Formula  System  Method  Remark  Reaction energy of the ligand uptake step [eV]
amorphous Al2O3 with an unpassivated surface  reaction Al(HCOO)2* + HCOOH(g) → Al(HCOO)3* + H* (on O) at a top Al atom (originally bonded to 3 O), simulation cell with a 1.11 nm² cross-section parallel to the surface  ωB97M-V//r2SCAN+rVV10  not checked against measurements; one patch of a glass that a learned potential made  -1.56
amorphous HfO2 with an unpassivated surface  reaction Hf(hfac)3* + Hhfac(g) → Hf(hfac)4* + H* (on O) at a top Hf atom (originally bonded to 5 O), simulation cell with a 1.19 nm² cross-section parallel to the surface  r2SCAN+rVV10  not checked against measurements; a state may be metastable; crowded by its periodic images; one patch of a glass that a learned potential made  -0.98
clean (10-10)-oriented slab of wurtzite ZnO  reaction Zn(hfac)* + Hhfac(g) → Zn(hfac)2* + H* (on O) at a top Zn atom (originally bonded to 3 O), simulation cell with a 1.34 nm² cross-section parallel to the surface  ωB97M-V//r2SCAN+rVV10  not checked against measurements; a state may be metastable; crowded by its periodic images  -1.85
five-coordinate site of α-AlF3(01-12)  reaction AlH* + F* + SiH4(g) → AlH2* + SiH3F(g) at a top Al atom (originally bonded to 5 F), simulation cell with a 1.92 nm² cross-section parallel to the surface  ωB97M-V//r2SCAN+rVV10  not checked against measurements; a state may be metastable  1.15
fluorinated β-Ga2O3(010), with 11.6 F per nm²  reaction Ga* + F* + HCl(g) → GaCl* + HF(g) at a top Ga atom (originally bonded to 3 F and 2 O), 1.37 nm² cell  ωB97M-V//r2SCAN+rVV10  not checked against measurements; the surface is metastable, as it has a lower form  -0.39
alpha-cristobalite SiO2 (101) surface bearing 4.9 F per square nanometre  reaction Si* + F* + HCOOH(g) → Si(HCOO)* + HF(g) at a top Si atom (originally bonded to 3 O and 1 F), simulation cell with a 1.63 nm² cross-section parallel to the surface  ωB97M-V//r2SCAN+rVV10  not checked against measurements  0.51
glassy HfF4  reaction Hf(HCOO)3* + F* + HCOOH(g) → Hf(HCOO)4* + HF(g) at a top Hf atom (originally bonded to 6 F), simulation cell with a 1.39 nm² cross-section parallel to the surface  rev-vdW-DF2//r2SCAN+rVV10  not checked against measurements; one site of one small amorphous model  0.13
NiCl2(10-14)  reaction Ni(SMe2)* + SMe2(g) → Ni(SMe2)2* at a top Ni atom (originally bonded to 5 Cl), 1.44 nm² cell  r2SCAN+rVV10  not checked against measurements  -0.64
β-ZrF4 (100) surface  reaction Zr(acac)3* + F* + Hacac(g) → Zr(acac)4* + HF(g) at a top Zr atom (originally bonded to 6 F), simulation cell with a 1.54 nm² cross-section parallel to the surface  RPBE//r2SCAN+rVV10  not checked against measurements; a state may be metastable; crowded by its periodic images  1.35
GaF3(01-12) at its fivefold site  reaction Ga* + F* + Hhfac(g) → Ga(hfac)* + HF(g) at a top Ga atom (originally bonded to 5 F), 2.01 nm² cell  ωB97M-V//r2SCAN+rVV10  not checked against measurements  -1.02
bare TiO2 anatase (101)  reaction Ti(Me2amd)2* + H(Me2amd)(g) → Ti(Me2amd)3* + H* (on O) (Me2amd = N,N'-dimethylacetamidinate) at a top Ti atom (originally bonded to 5 O), simulation cell with a 1.55 nm² cross-section parallel to the surface  RPBE//r2SCAN+rVV10  not checked against measurements; a state may be metastable  0.70
Co(0001) with an adatom  reaction Co* + Htfac(g) → Co(tfac)* + 0.5 H2(g) (tfac = trifluoroacetylacetonate) at the added Co atom (originally bonded to 3 Co), 1.31 nm² cell  rev-vdW-DF2//r2SCAN+rVV10  not checked against measurements  -1.14
β-ZrF4 (-111) surface  reaction Zr(hfac)2* + F* + Hhfac(g) → Zr(hfac)3* + HF(g) at a top Zr atom (originally bonded to 6 F), simulation cell with a 1.80 nm² cross-section parallel to the surface  rev-vdW-DF2//r2SCAN+rVV10  not checked against measurements; a state may be metastable  0.08